Computed values

1. CH<sub>2</sub>CHCHCH adsorbed on the Ru (0001) facet: rev-vdW-DF2 shortest C–Ru bond length between adsorbate and surface 2.04 Å, shortest H–Ru bond length between adsorbate and surface 2.01 Å, longest C-H bond length in the adsorbate 1.16 Å, length of the longest C-C bond within the adsorbed species 1.46 Å